Computed values

According to rev-vdW-DF2, a sheet of W2S3Se in P21/m (1 layer) (remark: doubtful) has an electron affinity of 4.1 eV.
According to vdW-DF3-opt2, PtCu2Al in P4/mmm has a density of states within about 0.4 eV of the Fermi level of 0.367 states/eV per atom.
According to LC-ωPBE, neutral Cu at an interstitial site (Cu_{i}) in triclinic RbGaF3 in P1, triclinic (30-atom simulation cell) (remark: doubtful) has a calculated widest gap near the Fermi level of 6.700 eV.
At the DFT-PBEsol level, monoclinic MoGaO3 in C2/c, monoclinic (remark: not the ground state) shows a bulk modulus of 155 GPa.
At the rVV10 level, Br incorporated on the Se sublattice (Br_{Se}) in triclinic Sb4S2SeTe3 in P1, triclinic (on 1 of 4 sublattice sites) shows a lattice constant a of 4.244 Å, a lattice constant b of 7.370 Å, a lattice constant c of 10.12 Å, a mean distance from the doped site to its 6 nearest neighbours of 3.298 Å and a change in volume per atom of 2.125 %.
At the PET-OMat-S (machine-learned potential) level, Al incorporated on the Sb sublattice (Al_{Sb}) in trigonal Sc10Sn3Sb3 in P31m, trigonal (on 1 of 9 sublattice sites) shows a substitution energy of 1.2 eV.
According to DFT-HSE06, triclinic Cu2GeSTeSe in P1, triclinic has a calculated band gap of 0.0 eV.
According to DFT-HSE06, triclinic Zn11CdS2Se10 in P1, triclinic (middle dopant–dopant configuration) has a calculated widest gap near the Fermi level of 2.384 eV and a calculated gap between filled and empty levels of 2.384 eV.
According to PET-OMat-S (machine-learned potential), a neutral H interstitial in Ge9C in Cm (30-atom cell, Ge-rich) has a formation energy of -1.0 eV.
According to mBJ, rhombohedral In6TeO12 in R-3, rhombohedral has a median energy of the optical transitions of 10.70 eV.
According to DFT-PBEsol, P incorporated on the As sublattice (P_{As}) (site 4 of 7) in orthorhombic Ga4Al3As7 in Imm2, orthorhombic (on 1 of 14 sublattice sites) has a substitution energy of -0.1 eV.
According to r2SCAN+D3(BJ), monoclinic Mo3Re2S7Te3 in Cm, monoclinic has a mean spacing of the layers of 6.510 Å.